## (10-14) ScTiN2 surface [R-3m, No. 166]
r2SCAN results
vacuum work function: 2.44 eV

## Ag5Cr2F12 [C2/m, No. 12]
r2SCAN+U results
bulk modulus K: 59 GPa